HSE06 run on monoclinic ZrO2 [P21/c], Y-H pair (Y_Zr–H_i), charge +1, spin 1/2, about C1 symmetry, nucleus: Zr with 7 O at 2.08 to 2.19 Å, 2.08 Å from the atom with the most spin (remark: a lower, rearranged state exists; the isotropic part is numerically unsure by about 3 MHz; the isotropic part lacks core polarization) finished: isotropic ⁹¹Zr hyperfine coupling a = 12.6 MHz
DD-PBE0 on HSE06 geometries run on hafnium zirconium oxide (HfZrO4) [Pc], C-Ti pair (C_O–Ti_Hf), polar orthorhombic phase, Hf and Zr in alternate (001) planes, charge -1, spin 1/2, on the O site with 2 Hf and 1 Zr at a mean 2.11 Å, about C1 symmetry, nucleus: Zr with 6 O at 2.03 to 2.32 Å and 1 C at 2.27 Å, 2.27 Å from the atom with the most spin (remark: hardly checked against measurements for such a metal; this charge is never the stable one; the isotropic part is numerically unsure by about 3 MHz; the isotropic part lacks core polarization) finished: isotropic ⁹¹Zr hyperfine coupling a = -1.22 MHz